Computed values

PBEsol+D3(BJ) run on alpha-quartz silicon dioxide(0001) surface in No. 154, 7.3 Å film (remark: doubtful: it includes the strain energy of another functional's geometry) finished: surface energy per unit area = 2.44 J/m2 [measured: SiO2 (quartz, P3121): mean surface energy = 0.78 J/m² (powder)]
r2SCAN run on L21 ScAu2In(110) surface, 4.7 Å film finished: surface energy per unit area = 0.97 J/m2